Simulation summary

## thermal ALD of NbSi2 on Si-terminated NbSi2(10-12) from NbCl5, then Si2H6, doses: 10 Pa for 2 s then 100 Pa for 10 s, with 5 s purges
a mean-field microkinetic model on r2SCAN+rVV10//rev-vdW-DF2 (worse than guessing on published processes) results
remark: this model missed its lab check; some by-products' volatility is assumed; saturation is unsure, as dense layers rebuild the surface; etching; that may be false, as this functional puts deposition too far uphill; the amount may depend on the film's assumed reach
net Nb loading per cycle at T = 200 °C: -0.19 atoms/nm²
net Si loading per cycle at T = 200 °C: -0.38 atoms/nm²
net Nb loading per cycle at T = 300 °C: -5.0 atoms/nm²
net Si loading per cycle at T = 300 °C: -10 atoms/nm²
net Nb loading per cycle at T = 400 °C: -5.0 atoms/nm²
net Si loading per cycle at T = 400 °C: -10 atoms/nm²